Simulation summary

tetragonal Ni8PI in P-4 | PET-OMat-S (machine-learned potential) | lowest optical-branch frequency at the BZ center (negative for an imaginary mode) 29.55 cm⁻¹